Computed values

DFT-HSE06 predicts that Pt2Co3Ni2Al7 in P2/m, no. 10 (remark: doubtful: it includes the strain energy of another functional's geometry) has a mixing energy relative to Pt2Ni5Al7 and Pt2Co5Al7 in the P2/m structure of -44.67 meV atom⁻¹.